Computed values

Within DFT-r2SCAN, polar orthorhombic (Pca21) ZrO2 with Sc on 6.25% of the cation sites and compensating vacancies on 1.56% of the O sites ((001) film at +3% biaxial strain, one quasi-random Zr30Sc2O63 cell, single domain, axis 1 the long one and 3 along the polarization as counted from fluorite) (remark: not checked against measurements) is found to have a C11 of 106 GPa, a C22 of 317 GPa, a C33 of 321 GPa, a C23 of 91 GPa, a C13 of 26 GPa and a C12 of 4 GPa. O diffusion along the coincidence interface of Mo(110) with Ta-terminated WC-type TaN(0001) (15:14 surface unit cells, twist angle 0.4°, in-plane strain in TaN of 1.4% and -0.7%) was studied in RPBE (remark: the same calculation in r2SCAN missed its lab check; an idealized interface), where its segregation energy relative to the most stable site in bulk Mo (negative = favourable) equals -2.33 eV. A C atom (bonded to H, O and 2 C) of intact adsorbed AlMe2(OiPr) on bare α-Al2O3(0001) (coverage 0.73 per nm²) was studied in r²SCAN ΔSCF on r²SCAN+rVV10 geometries (remark: its lab check passed, but had no case like this; at best metastable, as a reacted form is lower), where its binding energy E_b of the carbon 1s level with respect to the vacuum level of the surface without adsorbates (calibrated to one measured line) equals 292.04 eV. Within r²SCAN+rVV10, a surface Rh atom (bonded to 9 Rh, and to Ti of the adsorbate; level with the adsorbate-free surface's top heavy atom) beside intact adsorbed TiF4 on adsorbate-free Rh(111) (1.01 nm⁻² coverage) is found to have a minimum bond distance r_min(Rh–Rh) of 2.64 Å, a max. Rh-Rh bond distance of 2.79 Å and a rhodium–titanium bond distance to the adsorbate of 2.40 Å. Within ωB97M-V//ωB97X-D3(BJ), gaseous AlCl2(Me-amd) (name: dichloro(N,N'-dimethylacetamidinato)aluminium) (remark: not checked against measurements; the ion is at best metastable) is found to have a vertical electron detachment energy of the anion of 1.14 eV. the fragmentation of surface-bound Al(CH3CH(CH2)CH3)Br2 into AlBr2 and CH3CH(CH2)CH3 adsorbates on the aluminum-terminated (110) facet of Al3Ta was studied in rev-vdW-DF2, where its TS Al···C distance (bond cleavage) equals 2.68 Å, its magnitude of the TS imaginary frequency with the slab atoms held fixed equals 86 cm-1, its net adsorbate charge at the transition state from Bader analysis equals -1.09 e and its zero-point energy correction to the forward activation energy equals 0.00 eV. the reaction Mo((CH3)3CN)2(N(CH3)2)(NH2)* → Mo((CH3)3CN)2(N(CH3)2)(NH)* + H* on Mo/N-terminated β-Mo2N(001) was studied in RPBE//rev-vdW-DF2 (remark: the program warned about an electronic state), where its reaction barrier measured from the adsorbed reactant equals 1.52 eV. Within r²SCAN+rVV10//rev-vdW-DF2, Al–ligand bond cleavage on Al-terminated γ-TiAl(110) (Al(N(CH3)2)2Cl* → Al(N(CH3)2)Cl* + N(CH3)2*) (remark: this method puts whole depositions too far uphill; the slab's lower magnetic state isn't used) is found to have a ΔE_r (each adsorbed species calculated separately) of 0.19 eV. the gas-phase dissociation Nb(NtBu)Br3 → Nb(NtBu)Br2 + Br was studied in ωB97M-V//ωB97X-D3(BJ) (remark: not checked against measurements), where its dissociation energy at 0 K equals 3.76 eV. heavily lanthanum-doped β-Ga2O3 (C2/m) with dopants occupying 8.33% of the gallium sites (3.2×10²¹ atoms/cm³) (r2SCAN cell dimensions of the dopant-free crystal, periodic neutral dopants on 6-coordinate sites with O ligands, spin-orbit effects excluded) was studied in HSE06 on r²SCAN geometries (remark: not checked against measurements), where its ΔE_VBM (doped minus undoped, host cores aligned) equals -0.063 eV, its spectral weight retained by the valence band edge equals 63 %, its fraction of the valence band edge state on lanthanum equals 1.9 %, its host-core-aligned shift of the conduction band minimum (CBM) with doping equals 0.306 eV, its unfolded spectral weight of the conduction band minimum equals 82 % and its La contribution to the conduction band minimum equals 1.0 %. Within r²SCAN+rVV10, In_Ge in cristobalite-like GeSe2 (space group I-42d) is found to have a Q_Bader(In), q = -1 of 1.11 e. B2 YIn was studied in RPBE + Boltzmann transport with electron-phonon scattering (remark: the same calculation in r2SCAN missed its lab check on Hall coefficients for a constant mean free path), where its ordinary low-field Hall coefficient R_H at 295 K (negative for electrons) equals -8.05 ×10⁻¹⁰ m³/C and its phonon-limited μ_H(295 K) equals 28 cm² V⁻¹ s⁻¹. Within harmonic transition-state theory on rev-vdW-DF2, the reaction cyclo[CH(SiCl3)CHCHCHCH]* → cyclo[CH(SiCl2)CHCHCHCH]* + Cl* on Si-terminated hexagonal MoSi2(10-11) (remark: this method missed its lab check on barriers; the barrier may be too low, as DFT didn't follow the whole path) is found to have a log10 of the forward rate constant in s⁻¹ at 200 °C of -2.2, a log10 of the forward rate constant in s⁻¹ at 300 °C of 0.5, a log10 of the forward rate constant in s⁻¹ at 400 °C of 2.4, a log₁₀(k_−1/s⁻¹), reverse step, per site with θ = 1 for each reacting adsorbate, T = 300 °C of -8.0 and a base-10 logarithm of the reactive sticking coefficient at 300 °C of -6.6. Within r²SCAN on HSE06 geometries, V_La in hexagonal La2O3 (space group P-3m1) (charge 0, spin 1/2, about C1 symmetry, nucleus: O with 1 O at 1.33 Å and 5 La at 2.78 to 2.91 Å, 1.33 Å from the atom with the most spin) (remark: a lower, rearranged state exists; the state is in doubt; in a test radical the isotropic part was over 25% off the all-electron value) is found to have a ¹⁷O Fermi contact term of -49.8 MHz and an anisotropic ¹⁷O hyperfine coupling constant b (A∥ = a + 2b) of -64.7 MHz. V2Al5Ge5 (space group Cmcm) (r2SCAN structure, axes a < c < b) was studied in HSE06 + Boltzmann transport with a constant mean free path (remark: the same calculation in r2SCAN missed its lab check; the mean Hall coefficient's sign depends on the scattering that is assumed), where its apparent carrier concentration from the magnitude of the mean Hall coefficient at 295 K equals 2.46 ×10²² cm⁻³ and its Hall mobility per nanometre of carrier mean free path (T = 295 K) equals 0.785 cm² V⁻¹ s⁻¹. Within ωB97X-D3(BJ), the vapor-phase ligand metathesis of MoOCl4 with AlI3 giving MoOCl3I and AlClI2 is found to have an internuclear separation of the reacting Mo–Cl bond in the first reactant of 2.27 Å, a BO_Mayer(Mo–Cl) of the reacting bond in reactant 1 of 1.09, an atomic charge of Mo in the first reactant from Hirshfeld population analysis of 0.82 e, a reacting Al-I bond distance in reactant 2 of 2.43 Å, a Mayer bond order in reactant 2 of the Al–I bond involved in the reaction of 1.29 and an Al Hirshfeld charge (reactant 2) of 0.35 e. a free-standing (110) slab of tetragonal (P42/nmc) HfO2 with 2 cation layers (orientation given for a 3.6 × 3.6 × 5.2 Å bulk cell, uncapped, in-plane lattice optimized within the film's symmetry, areas referred to the as-cut film) was studied in one-shot HSE06 on r²SCAN+rVV10 orbitals and geometries (remark: not checked against measurements), where its parent bulk phase energy with the monoclinic (P21/c) bulk set to zero equals 155.5 meV per cation. Within PBE0-D3(BJ)/SMD//B3LYP-D4 with no outer waters and a literature proton hydration energy, the aqueous half-reaction [Ce(OH)(H2O)7]³⁺ + e⁻ ⇌ [Ce(OH)(H2O)7]²⁺ (remark: the same calculation in ωB97M-V/SMD missed its lab check; the method's mean absolute error on like measurements is 0.38 V) is found to have a standard potential E° vs. SHE of 1.68 V. the gas-phase dissociative electron attachment e⁻ + SiEt(NMe2)2 → SiEt(NMe2) + NMe2⁻ was studied in r²SCAN-D4//ωB97X-D3(BJ) (remark: not checked against measurements), where its 0 K thermochemical limit for the reaction equals 1.88 eV. monoclinic (P21/c) Hf0.5Zr0.5O2 with Ga on 6.25% of the cation sites and compensating vacancies on 1.56% of the O sites (clamped to the polar phase's (001) plane at -1% biaxial strain, in its own lowest orientation, one quasi-random Hf15Zr15Ga2O63 cell) was studied in HSE06 on r²SCAN+rVV10 geometries (remark: not checked against measurements), where its calculated energy band gap (counting any defect levels) equals 5.4 eV. Within PBE0-D3(BJ)/SMD//B3LYP-D4, the reaction H2O + GeH(GeH3)3 → GeH4 + GeH(OH)(GeH3)2 in aqueous solution (purely implicit solvation in pure water, undissociated molecules at 1 M) (remark: checked against only a few measurements) is found to have a ΔG_rxn at 25 °C of 26.7 kJ mol⁻¹. Within detailed balance with unit sticking on r²SCAN+rVV10//rev-vdW-DF2, CH3Cl/Mo3Si(110) (Si-terminated) (remark: the same calculation in rev-vdW-DF2 missed its lab check on binding energies) is found to have a lg(k_des/s⁻¹) at T = 200 °C of 9.8, a lg(k_des/s⁻¹) at T = 300 °C of 10.7 and a lg(k_des/s⁻¹) at T = 400 °C of 11.2. The etch step *GaCl2 + *N + HF(g) + H2O(g) → *GaCl2-F + *N-H + H2O(g) (HF splitting its H-F bond over GaCl2 and N, with H2O as the proton's relay) on GaN(0001), with three Cl for every four top Ga atoms (cell area 1.05 nm²) was studied in r²SCAN+rVV10 (remark: not checked against measurements; other bonds change too; the polar slab has an unscreened field; the product isn't quite the equation's), where its energy of reaction between the separated reactants and the separated products equals 0.31 eV, its energy of the adsorbed products relative to the separated reactants, before desorption equals -0.67 eV and its product desorption energy equals 0.98 eV. Au segregated to the coincidence interface between Cu(111) and Ru(0001) (one impurity atom per 0.72 nm², near-coincidence match of 13:12 surface cells, in-plane rotation 16.1°, misfit accommodated by straining the ruthenium -2.7% and -2.7%) was studied in RPBE (remark: the same calculation in r2SCAN missed its lab check; an idealized interface, with no sites tried inside the Ru; the conductor would break within itself first), where its solute-induced change in the work of separation per solute atom in the Rice-Wang model, solute on the Cu side after fracture (negative = embrittling) equals -0.46 eV.